DFT results

ZnCd₇Se₅Te₃ in Pm, No. 6, Teᵢ× center, supercell size: 32 atoms, reference: pure elements | PBEsol | formation energy: 1.81 eV
ZrHf₂N₄ in Cmcm, No. 63, Hf_Zr× center, supercell size: 42 atoms, reference: pure elements | HSE06 (remark: doubtful: it includes the strain energy of another functional's geometry) | formation energy: 0.04 eV
AlIrRuMo₅ in Pmm2, No. 25, Mo_Ru× center, supercell size: 32 atoms, reference: pure elements | r²SCAN+SOC (remark: doubtful: it includes the strain energy of another functional's geometry) | formation energy: 0.01 eV
AlAg₃ in C2/c, No. 15, V_Ag× center (next to 8 Ag and 4 Al), 32-atom supercell, Ag-rich conditions | r2SCAN | formation energy: 0.79 eV
Zn₅Hg₂Se₂Te₅ in P1, No. 1, Te_Se× center (next to 4 Zn), supercell size: 28 atoms, reference: pure elements | LDA (remark: doubtful: it includes the strain energy of another functional's geometry) | formation energy: 0.40 eV
Ga₂Ag₃Ca in P6/mmm, No. 191, V_Ga× center, supercell size: 36 atoms, reference: pure elements | PBEsol | formation energy: 0.93 eV
Al₃PtRu₂ in Cmmm, No. 65, V_Ru× center, supercell size: 24 atoms, reference: pure elements | r²SCAN+SOC (remark: doubtful: it includes the strain energy of another functional's geometry) | formation energy: 2.18 eV
Sn₂Ge₁₃Si in P3m1, No. 156, Si_Ge× center (site 12 of 13), supercell size: 48 atoms, reference: pure elements | vdW-DF-cx (remark: doubtful: it includes the strain energy of another functional's geometry) | formation energy: 0.06 eV
GaIn₂N₃ in C222₁, No. 20, V_N× center (next to 2 Ga and 2 In), supercell size: 24 atoms, reference: pure elements | MACE-MPA-0 (machine-learned potential) | formation energy: 1.83 eV
Mo₃TiZr₂N₆ in P312, No. 149, V_Mo× center (site 2 of 3), supercell size: 36 atoms, reference: pure elements | r²SCAN+D3(BJ) | formation energy: 2.89 eV
InGa5P6 in Pm, neutral Ga-on-P antisite (site 1 of 6), 24-atom cell, from the pure elements | PBEsol | formation energy: 2.16 eV
SnGeSi₁₄ in I4̄m2, No. 119, V_Si× center (next to 1 Ge and 3 Si), supercell size: 32 atoms, reference: pure elements | HSE06 (remark: doubtful: it includes the strain energy of another functional's geometry) | formation energy: 3.96 eV